Formula, System, Method, Remark, Result
amorphous ternary oxide containing indium and gallium in a mole ratio of 3 to 1, "O atom (bonded to 3 In and 1 Ga; 3.11 Å from the defect) at interstitial H (charge -1; as a hydroxyl; nearest metals Ga at 2.3 Å, Ga at 2.4 Å, In at 2.8 Å, In at 3.0 Å and In at 3.1 Å)", r2SCAN meta-GGA, "such values missed their lab check; a learned potential made the glass; it may ionize in a larger cell; metals trap two of the electrons, and in HSE06 such forms are almost never as stable as charge +1", C_Q(¹⁷O) 2.21 MHz; electric field gradient asymmetry parameter 0.59
amorphous In-Ga-Zn oxide (In:Ga:Zn = 3:2:1), "O atom (bonded to 1 Ga and 3 Zn; 3.53 Å from the defect) at interstitial H (charge +1; as a hydroxyl; nearest metals Zn at 2.3 Å, In at 2.4 Å, In at 2.6 Å, In at 2.7 Å and In at 3.5 Å)", HSE06 on r2SCAN geometries, such values missed their lab check; a learned potential made the glass, C_Q(¹⁷O) 4.28 MHz
amorphous ternary oxide containing indium and zinc in a mole ratio of 5 to 1, "O atom (bonded to 4 In; 2.98 Å from the defect) at interstitial H (charge -1; as a hydroxyl; nearest metals Zn at 2.4 Å, In at 2.6 Å, In at 2.9 Å, In at 3.0 Å and In at 3.0 Å)", r2SCAN meta-GGA, "such values missed their lab check; a learned potential made the glass; the structure isn't a minimum in HSE06; it may ionize in a larger cell; metals trap two of the electrons, and in HSE06 such forms are almost never as stable as charge +1; includes a lasting rearrangement of the glass", C_Q(¹⁷O) -1.37 MHz; electric field gradient asymmetry parameter 0.46
amorphous Ga-Zn oxide (Ga:Zn = 1:2), "O atom (bonded to 4 Zn; 3.68 Å from the defect) at an O vacancy (charge +2; the missing O was bonded to 1 Ga and 3 Zn; nearest metals Ga at 1.8 Å, Zn at 2.2 Å, Zn at 2.3 Å, Zn at 2.3 Å and Zn at 3.1 Å)", HSE06 on r2SCAN geometries, such values missed their lab check; a learned potential made the glass, C_Q(¹⁷O) -2.35 MHz
amorphous ternary oxide containing gallium and zinc in a mole ratio of 1 to 1, "O atom (bonded to 3 Zn at 1.89 to 1.91 Å), defect-free quenched configuration #3", r2SCAN with semicore states, such values missed their lab check; a learned potential made the glass, C_Q(¹⁷O) 5.20 MHz
amorphous In-Ga-Zn oxide (In:Ga:Zn = 1:2:1), "O atom (bonded to 3 Ga; to 3 Ga and 1 Zn without the defect; 2.93 Å from the defect) at interstitial H (charge -1; as H on metal; nearest metals Ga at 1.5 Å, Zn at 2.3 Å, Ga at 3.1 Å, Ga at 3.2 Å and Ga at 3.2 Å)", HSE06 on r2SCAN geometries, such values missed their lab check; a learned potential made the glass; usually not the lowest form at this charge, C_Q(¹⁷O) 5.00 MHz
amorphous ternary oxide containing indium and zinc in a mole ratio of 2 to 1, "O atom (bonded to 4 In; 3.29 Å from the defect) at an O vacancy holding two H (charge +2; as one H on metal and a hydroxyl; the missing O was bonded to 2 In and 2 Zn; nearest metals Zn at 2.2 Å, In at 2.2 Å, Zn at 2.3 Å, In at 2.6 Å and In at 2.9 Å)", r2SCAN meta-GGA, such values missed their lab check; a learned potential made the glass; includes a lasting rearrangement of the glass, C_Q(¹⁷O) -1.64 MHz; electric field gradient asymmetry parameter 0.30
amorphous ternary oxide containing indium and zinc in a mole ratio of 1 to 2, "O atom (bonded to 2 In and 3 Zn; 3.25 Å from the defect) at an O vacancy holding one H (charge +1; as H on metal; the missing O was bonded to 4 Zn; nearest metals Zn at 1.9 Å, Zn at 1.9 Å, Zn at 2.4 Å, Zn at 3.1 Å and Zn at 3.2 Å)", LAK on r2SCAN geometries, such values missed their lab check; a learned potential made the glass, C_Q(¹⁷O) -2.07 MHz
amorphous ternary oxide containing indium and gallium in a mole ratio of 2 to 1, "O atom (bonded to 1 In and 2 Ga; 2.93 Å from the defect) at an O vacancy (charge 0; the missing O was bonded to 1 In and 2 Ga; nearest metals Ga at 1.5 Å, In at 2.1 Å, Ga at 2.1 Å, In at 3.0 Å and In at 3.5 Å)", r2SCAN meta-GGA, such values missed their lab check; a learned potential made the glass, C_Q(¹⁷O) 5.95 MHz; electric field gradient asymmetry parameter 0.49
amorphous Ga-Zn oxide (Ga:Zn = 5:1), "O atom (bonded to 2 Ga at 1.79 to 1.81 Å), defect-free, quenched sample 3", r2SCAN with semicore states, such values missed their lab check; a learned potential made the glass, C_Q(¹⁷O) -5.56 MHz
amorphous indium gallium zinc oxide with an atomic ratio of In:Ga:Zn = 2:3:1, "O atom (bonded to 3 In at 2.05 to 2.13 Å), defect-free quenched configuration #5", r2SCAN with semicore states, such values missed their lab check; a learned potential made the glass, C_Q(¹⁷O) 5.12 MHz
amorphous In₂O₃, "O atom (bonded to 4 In; 3.01 Å from the defect) at an O vacancy with one H 3.3 Å away (charge -1; as H on metal; the missing O was bonded to 3 In; the metals nearest to the vacant site are In at 1.4 Å, In at 1.9 Å, In at 2.3 Å, In at 3.1 Å and In at 3.8 Å)", r2SCAN meta-GGA, "such values missed their lab check; a learned potential made the glass; metals trap two of the electrons, and in HSE06 such forms are almost never as stable as charge +1", C_Q(¹⁷O) -1.05 MHz; electric field gradient asymmetry parameter 0.50
amorphous In-Ga-Zn oxide (In:Ga:Zn = 1:4:1), "O atom (bonded to 3 Ga; 3.36 Å from the defect) at interstitial H (charge +1; as a hydroxyl; nearest metals Zn at 2.5 Å, Ga at 2.5 Å, Ga at 2.6 Å, Zn at 2.6 Å and Ga at 2.7 Å)", r2SCAN meta-GGA, such values missed their lab check; a learned potential made the glass, C_Q(¹⁷O) 5.92 MHz; electric field gradient asymmetry parameter 0.34
amorphous InGaZnO₄, "O atom (bonded to 1 In, 1 Ga and 1 Zn; 2.67 Å from the defect) at interstitial H (charge +1; as a hydroxyl; nearest metals Ga at 2.6 Å, In at 2.7 Å, In at 2.7 Å, Ga at 3.0 Å and Zn at 3.4 Å)", r2SCAN meta-GGA, such values missed their lab check; a learned potential made the glass; includes a lasting rearrangement of the glass, C_Q(¹⁷O) 5.38 MHz; electric field gradient asymmetry parameter 0.06
amorphous indium gallium zinc oxide with an atomic ratio of In:Ga:Zn = 2:2:1, "O atom (bonded to 1 In, 1 Ga and 1 Zn; 2.93 Å from the defect) at interstitial H (charge +1; as a hydroxyl; nearest metals In at 2.7 Å, Zn at 2.9 Å, In at 3.0 Å, Zn at 3.0 Å and In at 3.0 Å)", HSE06 on r2SCAN geometries, such values missed their lab check; a learned potential made the glass; includes a lasting rearrangement of the glass, C_Q(¹⁷O) 5.43 MHz
amorphous indium gallium zinc oxide with an atomic ratio of In:Ga:Zn = 4:2:3, "O atom (bonded to 1 In, 1 Ga and 2 Zn; 3.71 Å from the defect) at interstitial H (charge +1; as a hydroxyl; nearest metals In at 2.6 Å, In at 2.7 Å, In at 2.8 Å, In at 2.9 Å and Ga at 3.1 Å)", LAK on r2SCAN geometries, such values missed their lab check; a learned potential made the glass, C_Q(¹⁷O) -2.39 MHz
amorphous indium gallium zinc oxide with an atomic ratio of In:Ga:Zn = 3:1:1, "O atom (bonded to 3 In and 1 Zn at 1.97 to 2.24 Å), defect-free quenched configuration #8", r2SCAN with semicore states, such values missed their lab check; a learned potential made the glass, C_Q(¹⁷O) -1.60 MHz
amorphous indium gallium zinc oxide with an atomic ratio of In:Ga:Zn = 5:1:6, "O atom (bonded to 2 In and 1 Zn; 2.44 Å from the defect) at an O vacancy holding one H (charge -1; as H on metal; the missing O was bonded to 3 In and 1 Ga; nearest metals In at 2.2 Å, In at 2.6 Å, Ga at 2.7 Å, In at 2.8 Å and In at 3.3 Å)", r2SCAN meta-GGA, "such values missed their lab check; a learned potential made the glass; it may ionize in a larger cell; metals trap two of the electrons, and in HSE06 such forms are almost never as stable as charge +1", C_Q(¹⁷O) 2.57 MHz; electric field gradient asymmetry parameter 0.82
amorphous Ga2O3, "O atom (bonded to 4 Ga; to 3 Ga without the defect; 2.76 Å from the defect) at an O vacancy holding one H (charge -1; as H on metal; the missing O was bonded to 3 Ga; nearest metals Ga at 1.6 Å, Ga at 1.9 Å, Ga at 2.1 Å, Ga at 3.2 Å and Ga at 3.4 Å)", r2SCAN meta-GGA, such values missed their lab check; a learned potential made the glass; metals trap two of the electrons, C_Q(¹⁷O) 4.01 MHz; electric field gradient asymmetry parameter 0.40
amorphous ternary oxide containing indium and gallium in a mole ratio of 1 to 1, "O atom (bonded to 3 In and 1 Ga; to 2 In and 1 Ga without the defect; 3.79 Å from the defect) at an O vacancy (charge 0; the missing O was bonded to 3 In and 1 Ga; nearest metals In at 1.6 Å, In at 2.0 Å, Ga at 2.4 Å, In at 2.4 Å and In at 3.7 Å)", LAK on r2SCAN geometries, such values missed their lab check; a learned potential made the glass, C_Q(¹⁷O) -2.56 MHz
amorphous ternary oxide containing gallium and zinc in a mole ratio of 2 to 1, "O atom (bonded to 1 Ga and 2 Zn at 1.82 to 2.00 Å), defect-free quenched configuration #7", r2SCAN with semicore states, such values missed their lab check; a learned potential made the glass, C_Q(¹⁷O) -3.69 MHz
amorphous In-Zn oxide (In:Zn = 1:1), "O atom (neighbours In at 2.06 Å (which has 5 O), In at 2.08 Å (5 O), In at 2.17 Å (4 O); 2.54 Å from the defect) at interstitial H (charge -1; as H on metal; nearest metals In at 1.9 Å, Zn at 2.0 Å, In at 2.2 Å, In at 3.0 Å and In at 3.4 Å)", HSE06 on r2SCAN geometries, such values missed their lab check; a learned potential made the glass; usually not the lowest form at this charge; includes a lasting rearrangement of the glass, C_Q(¹⁷O) 5.48 MHz; electric field gradient asymmetry parameter 0.64
amorphous ternary oxide containing indium and gallium in a mole ratio of 1 to 5, "O atom (bonded to 1 In and 2 Ga; 3.60 Å from the defect) at an O vacancy with one H 2.9 Å away (charge -1; as H on metal; the missing O was bonded to 4 Ga; the metals nearest to the vacant site are Ga at 1.4 Å, Ga at 1.5 Å, Ga at 2.4 Å, Ga at 3.5 Å and Ga at 3.8 Å)", LAK on r2SCAN geometries, "such values missed their lab check; a learned potential made the glass; metals trap two of the electrons, and in HSE06 such forms are almost never as stable as charge +1", C_Q(¹⁷O) 5.27 MHz
amorphous indium gallium zinc oxide with an atomic ratio of In:Ga:Zn = 5:1:3, "O atom (of a hydroxyl; neighbours In at 2.21 Å (which has 6 O), In at 2.24 Å (5 O), In at 2.37 Å (6 O); H at 0.992 Å; 0.99 Å from the defect) at interstitial H (charge +1; as a hydroxyl; nearest metals Ga at 2.5 Å, In at 2.6 Å, In at 2.6 Å, In at 2.9 Å and In at 3.1 Å)", r2SCAN meta-GGA, such values missed their lab check; a learned potential made the glass, C_Q(¹⁷O) -4.90 MHz; electric field gradient asymmetry parameter 0.50